formula  system  theory  remark  result
freestanding ZrO2 membrane with (001) faces and 8 cation layers, derived from the polar oIII polymorph (Pca2_1)  polar axis: c, supercell: 1×2, negative-to-positive face transfer: 1 O²⁻ per 53 Å²  r2SCAN+rVV10  not checked against measurements  distance between cation planes 1 and 2, counting from the positively polarised side 2.556 Å; distance between cation planes 2 and 3, counting from the positively polarised side 2.523 Å; distance between cation planes 3 and 4, counting from the positively polarised side 2.513 Å; distance between cation planes 4 and 5, counting from the positively polarised side 2.537 Å; distance between cation planes 5 and 6, counting from the positively polarised side 2.537 Å; distance between cation planes 6 and 7, counting from the positively polarised side 2.557 Å
free-standing (-101) slab of monoclinic (P21/c) Hf0.5Zr0.5O2 with 8 cation layers  Hf and Zr on alternating planes, each surface covered with 5 H2O per 35 Å² cell  r2SCAN+rVV10  not checked against measurements  cation-plane spacing d(1–2), numbered from the outermost plane, mean of top and bottom 1.919 Å; cation-plane spacing d(2–3), numbered from the outermost plane, mean of top and bottom 2.016 Å; cation-plane spacing d(3–4), numbered from the outermost plane, mean of top and bottom 1.978 Å; cation-plane spacing d(4–5), numbered from the outermost plane, mean of top and bottom 1.968 Å
free-standing (100) slab of monoclinic (P21/c) HfO2 with 6 cation layers  biaxial strain ε = -1.5%, bare surfaces  r2SCAN+rVV10  not checked against measurements  cation-plane spacing d(1–2), numbered from the outermost plane, mean of top and bottom 2.228 Å; cation-plane spacing d(2–3), numbered from the outermost plane, mean of top and bottom 2.805 Å; cation-plane spacing d(3–4), numbered from the outermost plane, mean of top and bottom 2.267 Å